First-principles data

optB88-vdW//rev-vdW-DF2 predicts that *CH4 → *CH3 + *H over Rh(100) (remark: not checked against measurements) has a reaction energy with each species adsorbed separately of 0.00 eV.
DFT (r2SCAN) predicts that interstitial H near the interface of monoclinic ZrO2(001) on amorphous SiO2 (0.7 Å into the amorphous SiO2 from interface 1, bonded to 1 O at charge +1, bonded to 1 Si at charge -1) (remark: one site in one model; its depth differs with its charge; the same calculation in HSE06 missed its lab check) has an effective Hubbard correlation energy U of the defect at charge 0 of -3.86 eV.
r2SCAN+rVV10 predicts that initially clean NiSi(010) (Pnma setting, b the shortest axis) after adsorption of 3.5 O/nm² (lateral cell area of 1.13 nm²) (remark: a rebuilt layer, which a real surface needn't reach; the starting surface has a lower form) has an electron work function of 5.17 eV and a work function change relative to the unmodified surface of 0.39 eV.
r2SCAN ΔSCF on HSE06 geometries gives a Si atom (bonded to 1 O at 1.63 Å, 1 S at 1.99 Å and 2 Ge at 2.45 to 2.46 Å; bonded to the added S; 0.1 Å into the Si0.75Ge0.25 from the Si0.75Ge0.25/SiO2 interface at the channel's lower face) at a Si dangling bond (backed by two Ge and one O) with added S (charge 0; spin moment 1 μB; 0.8 Å into the amorphous SiO2 from the Si0.75Ge0.25/SiO2 interface at the channel's lower face) in a stack of Si0.75Ge0.25(001) channel strained to Si with HfO2/SiO2 as gate dielectric (remark: atoms' shifts narrowly missed their lab check; one small model of the interface; the alloy is an ordered stand-in; the mean of any spin-split line; includes a move of the unpaired electrons, which photoemission may not show; the frozen core made Si's shifts 12% too large in test molecules) a Si 2p core-level shift (CLS) referenced to the same atom in the defect-free cell of -0.59 eV.